DFT results

Formula; Functional; Remark; Acceptor binding energy [eV]
CuI:Zn (N_Zn = 10^15 cm⁻³, T_growth = 350 °C, anion share = 0.8); HSE (33% exact exchange) with PBEsol spin-orbit shift; -; 0.150
GaAs:Be (40% AlAs, [Be] = 10^19 cm⁻³, growth temperature 900 °C, anion share 0.7); HSE (33% exact exchange) with PBEsol spin-orbit shift; -; 0.0370
crystal of GeO2 grown under hydrogen at 10^0 bar, anion share 1 and a temperature of 900 °C, with gallium doping of 10^16 per cm³; VASP (PBEsol with hybrid band edges); hydrogen from H2 or its compound with the anion, whichever gives it the lower chemical potential; 0.178
CuScO2 doped to 10^20.7 cm⁻³ with magnesium and prepared at a growth temperature of 1100 °C, a copper share of 1 and an anion share of 0.7; HSE06 with PBEsol spin-orbit and vibrational shifts; -; 0.256